B3LYP-D4/C-PCM gives the second transition state in the aqueous cleavage of the Si-Br bond of Si(SiH3)3-Br (a cluster model of silicon after a halogen's etch) by acid hydrolysis with H3O⁺ (6 further explicit waters, etchant at 1 mol/L, associative path; at this point: Si-Br breaks and H transfer) a Si(central)–Br(leaving) bond length of 2.953 Å and a magnitude of the imaginary vibrational frequency of 524 cm-1.